DFT results

compound; case; theory; remark; ΔE relative to on-surface N [eV]
atomic nitrogen occupying a subsurface interstice of the stepped Rh(211) facet; least strongly bound atom of the N adlayer (9.9 nm⁻², 7 per cell), lowest-energy site at a depth of 2.15 to 4.3 Å, other adatoms remaining on the surface; BEEF-vdW on rescaled rev-vdW-DF2 geometries; "the same calculation in rev-vdW-DF2 missed its lab check on pure metals; metastable, as a structure with another adatom moved lies lower; reference state: metastable, as a structure with two adatoms bonded lies lower"; 0.47
subsurface interstitial N under the Co/Si-terminated CoSi(100) surface; 1.3 N atoms/nm², most stable site up to 2.15 Å deep; r2SCAN+rVV10 on rescaled rev-vdW-DF2 geometries; "the same calculation in rev-vdW-DF2 missed its lab check on pure metals; the slab may have a lower magnetic state"; 1.75